Simulation summary

DFT (r2SCAN) predicts that BTeZr2 in P6_3/mmc, hexagonal has an electronic DOS in a window of about ±0.2 eV centered on the Fermi energy of 0.481 states/eV per atom.
hybrid DFT (HSE06) gives Sn2CGe in P-4m2 an electronic DOS in a window of about ±0.2 eV centered on the Fermi energy of 0.020 states/eV per atom.
r2SCAN+D3(BJ)-ATM+SOC predicts that In3Al2N3Sb2 in R3m has an electronic DOS in a window of about ±0.2 eV centered on the Fermi energy of 0.168 states/eV per atom.
r2SCAN+SOC gives TiNi3Zn2 in P4/mmm an electronic DOS in a window of about ±0.2 eV centered on the Fermi energy of 0.610 states/eV per atom.
PBEsol+D3(BJ) predicts that AuGaSrZn2 in Imm2, orthorhombic has an electronic DOS in a window of about ±0.2 eV centered on the Fermi energy of 0.474 states/eV per atom.
HISS predicts that Au2Zn in Cmc2_1, orthorhombic (at the lattice parameters of Au2Al) has an electronic DOS in a window of about ±0.2 eV centered on the Fermi energy of 0.283 states/eV per atom.
DFT (r2SCAN) predicts that AgAsSe in P-3m1, trigonal (at the lattice parameters of CuAsSe) has an electronic DOS in a window of about ±0.2 eV centered on the Fermi energy of 0.339 states/eV per atom, an isotropically averaged Drude plasma energy of 3.377 eV, a bare in-plane plasma frequency ωp,ab of 3.837 eV, a Drude plasma energy ħω_p along the c axis of 2.180 eV, an orientationally averaged ρλ figure of merit of 23.23 10⁻¹⁶ Ω m² and a product of resistivity and electron mean free path in the ab plane of 18.48 10⁻¹⁶ Ω m².
r2SCAN+SOC predicts that Hf2N4TiZr in P2/m, monoclinic has an electronic DOS in a window of about ±0.2 eV centered on the Fermi energy of 0.358 states/eV per atom.
hybrid DFT (HSE06) predicts that CuNi4Sc in F-43m, cubic (at 6 gigapascals) has an electronic DOS in a window of about ±0.2 eV centered on the Fermi energy of 0.428 states/eV per atom.
r2SCAN+rVV10 predicts that MgNb2Rh3 in P4/mmm, tetragonal (remark: doubtful: the average over energy may be far from the value at the Fermi level itself, and can even change the other way) has an electronic DOS in a window of about ±0.2 eV centered on the Fermi energy of 0.826 states/eV per atom.
BEEF-vdW predicts that Co2FePd5 in I4/mmm, tetragonal has an electronic DOS in a window of about ±0.2 eV centered on the Fermi energy of 1.047 states/eV per atom, a near-EF spin polarization of -75.76 % and a largest atomic spin magnetic moment of 3.260 Bohr magnetons.
rev-vdW-DF2 predicts that tin(II) selenide in Fmm2, orthorhombic (at 2 gigapascals) has an electronic DOS in a window of about ±0.2 eV centered on the Fermi energy of 0.167 states/eV per atom and an average Fermi velocity of 5.000 10⁵ m/s.
HSEsol gives rock-salt zirconium monocarbide (+1% strain applied along the [111] axis) an electronic DOS in a window of about ±0.2 eV centered on the Fermi energy of 0.106 states/eV per atom, a strain energy of 1.750 meV per atom and a σ_uniaxial (tensile > 0) of 4.357 GPa.
SG4 gives Cu2LaSi3 in P6/mmm, hexagonal an electronic DOS in a window of about ±0.2 eV centered on the Fermi energy of 0.297 states/eV per atom.
DFT (PBEsol) gives PRhTa in P-62m, hexagonal an electronic DOS in a window of about ±0.2 eV centered on the Fermi energy of 0.538 states/eV per atom, an isotropic shear modulus μ (Hill approximation) of 115.2 GPa, an aggregate Young's modulus Y (VRH) of 300.7 GPa, a c11 of 412.7 GPa, a c12 of 196.0 GPa and a c13 of 183.4 GPa.
SCAN gives HgNiSn2Y in I-4m2, tetragonal an electronic DOS in a window of about ±0.2 eV centered on the Fermi energy of 0.258 states/eV per atom.